First-principles data

We ran r2SCAN on In₈P₇Sb (P4̄m2) and found that its electron effective mass is 0.06 electron masses.